Simulation summary

LAK on r2SCAN geometries gives an In atom (bonded to 6 O; 3.74 Å from the defect) at interstitial H (charge -1; as H on metal; nearest metals Ga at 1.7 Å, Zn at 1.8 Å, Ga at 2.9 Å, Zn at 2.9 Å and Ga at 3.2 Å) in amorphous InGaZnO$_{4}$ (a-InGaZnO$_{4}$) (remark: such values missed their lab check, which had only other elements; a learned potential made the glass; usually not the lowest form at this charge) a ¹¹⁵In nuclear quadrupole coupling constant (C_Q) of 201 MHz. DFT-r2SCAN gives a Ti interstitial defect (Ti$_{i}$) in wurtzite gallium nitride a Q$_{Bader}$(Ti), q = +4 of 1.90 e, a Q$_{Bader}$(Ti), q = +3 of 1.67 e and a Q$_{Bader}$(Ti), q = +2 of 1.38 e. harmonic transition-state theory on r2SCAN+rVV10//rev-vdW-DF2 gives the decomposition step of surface-bound cyclic CCHCHCHCHCH to cyclic CCCHCHCHCH plus adsorbed H on Ru(0001) (remark: the same calculation in rev-vdW-DF2 missed its lab check on barriers) a lg(k$_{fwd}$/s⁻¹) at 200 °C of 2.1, a lg(k$_{fwd}$/s⁻¹) at 300 °C of 4.2, a lg(k$_{fwd}$/s⁻¹) at 400 °C of 5.7 and a log10 of the reverse reaction rate per site in s⁻¹ at unit coverages and 300 °C of 7.0. transition-state theory with Eckart tunneling on PW6B95-D3(BJ)//ωB97X-D3(BJ) predicts that the vapor-phase oxidative addition (OA) step RhCl(CO) + H$_{2}$ → RhH$_{2}$Cl(CO) (remark: the same calculation in ωB97M-V missed its lab check on rates; spin-contaminated; needs a change of spin, so may be far slower; may be far slower at low pressure) has a log10 of the HPL rate coefficient (cm³ molecule⁻¹ s⁻¹) on the singlet PES at 100 °C of -11.3, a log10 of the HPL rate coefficient (cm³ molecule⁻¹ s⁻¹) on the singlet PES at 200 °C of -10.7, a log10 of the HPL rate coefficient (cm³ molecule⁻¹ s⁻¹) on the singlet PES at 300 °C of -10.3 and a log10 of the HPL rate coefficient (cm³ molecule⁻¹ s⁻¹) on the singlet PES at 400 °C of -10.0. rev-vdW-DF2//r2SCAN+rVV10 gives SiF$_{4}$ adsorbed on Si-CH$_{3}$-terminated a-SiO$_{2}$ (4.1 Si-CH$_{3}$ nm⁻²) (0.69 intact molecules per nm²) (remark: not checked against measurements; one small patch, and a learned potential made the glass) an E$_{ad}$ (negative values indicate attraction to the surface) of -0.32 eV. DFT-PBEsol gives a Zn interstitial defect (Zn$_{i}$) in cubic aluminum arsenide (charge state +2) a nearest-neighbor Zn–As distance (4 As atoms) of 2.50 Å, a Zn–As bond-stretching force constant (4 nearest As neighbours) of 3.3 eV/Å², a nearest-neighbor Zn–Al distance (6 Al atoms) of 2.93 Å and a Zn–Al bond-stretching force constant (6 nearest Al neighbours) of 1.4 eV/Å². ωB97M-V//r2SCAN+rVV10 predicts that the reaction HfH* + 3 F* → Hf vacancy + HfHF3(g) at a top Hf atom (originally bonded to already come out onto the surface, 6.3 Å from its site, and has 6 F) on fluorinated ($\bar{1}$11) surface of monoclinic HfO$_{2}$ with 18.3 F atoms per nm² (after surface restructuring, in a cell of 1.31 nm²) (remark: not checked against measurements; the surface has many rebuilt forms, and lower ones may exist; the surface is metastable, as it has a lower form) has a desorption energy of the etching product of 2.65 eV. DFT-PBEsol predicts that the band of the rock of CH3 bonded to C (mixed with the N-C stretch of CH2 bonded to C and N; the 2nd highest in wavenumber of 3 such; 3 modes per cell) at the reacting site after the step O-H* + Hf(NEtMe)4 → O-Hf(NEtMe)3* + HNEtMe on Si(100)-(2×1), with one OH and one H on each dimer, and every OH on the same side of the row (1.2 nm² cell) (remark: the product may have lower forms) has an intensity-weighted band center in the harmonic approximation of 881 cm⁻¹. RPBE on r2SCAN+rVV10 geometries gives one Sc atom on free-standing monolayer h-BN with a divacancy (remark: the same calculation in r2SCAN+rVV10 missed its lab check) an adsorption energy at the most stable site, relative to the isolated atom (positive = bound) of 7.70 eV, a saddle-point energy for permeation relative to the free atom of -6.69 eV, an energy change from an adatom on the pristine sheet to the most stable site of -7.76 eV and an energy of the penetration transition state referenced to the adatom on the pristine sheet of -6.75 eV. transition-state theory on r2SCAN+rVV10 predicts that the reaction O-[C3H7Cl2Si]* + MoCl5 → O-MoCl4* + [C3H7Cl2Si]Cl at a full inhibitor layer of trichloro(propyl)silane (bound by Si(nPr)Cl3 + H* → SiC3H7Cl2* + HCl; 2.7 per nm²) on amorphous Al2O3 with 7.2 OH per nm² (1.11 nm² cell, gas at 10 Pa) (remark: not checked against measurements; one patch of a glass that a learned potential made; the slab has a lower form; with estimated vibrations) has a log10 of the net turnover frequency in s⁻¹ at 250 °C, neglecting competing reactions of -10.7, a log10 of the net turnover frequency in s⁻¹ at 400 °C, neglecting competing reactions of -8.8 and a log10 of the net turnover frequency in s⁻¹ at 550 °C, neglecting competing reactions of -7.6. r2SCAN-D4//ωB97X-D3(BJ) predicts that gaseous MoCl3(NEtMe) (name: trichloro(ethylmethylamido)molybdenum) (remark: not checked against measurements) has a vertical IP of 7.52 eV, a first adiabatic ionization energy of 7.18 eV, a vertical EA of 1.04 eV, an adiabatic electron affinity (AEA) of 1.92 eV and a vertical photodetachment energy of the anion of 2.73 eV. DFT-r2SCAN predicts that wurtzite AlN with Li on 4.17% of the cation sites and Ta on 4.17% of the cation sites (stress-free, one quasi-random Al44Li2Ta2N48 cell, single domain) (remark: the same calculation in r2SCAN+rVV10 missed its lab check) has a piezoelectric strain constant d$_{33}$ of 6.9 pm/V, a piezoelectric strain constant d$_{31}$ of -2.6 pm/V, a piezoelectric strain constant d$_{15}$ of -2.4 pm/V and a thin-film piezoelectric coefficient d33,f along c, substrate-clamped of 5.17 pm/V. DFT-r2SCAN predicts that the Σ55 (756)[11-2] symmetric tilt grain boundary in bcc Nb has a distance from the center of the largest interstitial hole to the nearest nucleus of 2.14 Å. rev-vdW-DF2 gives atomic H on O-precovered Rh(111) (7.9 O/nm²) (surface cell area 1.01 nm²) (remark: the search may have missed a lower arrangement of the layer) a minimum adsorbate–surface H–Rh distance of 1.81 Å. transition-state theory on ωB97M-V//r2SCAN+rVV10 predicts that SiH3Cl adsorbed on a-Si$_{3}$N$_{4}$ slab terminated by NH$_{2}$ (4.3 nm⁻²) and NH (4.3 nm⁻²) (1.16 nm² supercell) (remark: not checked against measurements; one patch of a glass that a learned potential made; the slab has a lower form) has an Arrhenius activation energy E$_{a}$,des for desorption of the intact molecule, T = 250 °C of 0.75 eV, a base-10 logarithm of the rate constant for desorption of the intact molecule in s⁻¹ at 150 °C of 8.0, a base-10 logarithm of the rate constant for desorption of the intact molecule in s⁻¹ at 250 °C of 9.8, a base-10 logarithm of the rate constant for desorption of the intact molecule in s⁻¹ at 350 °C of 10.9 and a base-10 logarithm of the rate constant for desorption of the intact molecule in s⁻¹ at 450 °C of 11.7. RPBE//rev-vdW-DF2 predicts that the elementary step AlCl₃* + * → AlCl₂* + Cl* on Mo(321) (remark: it probably has a faster way to split) has a forward activation barrier from the adsorbed reactant of 0.16 eV and a transition-state energy referenced to the vapor-phase reactant of -2.08 eV.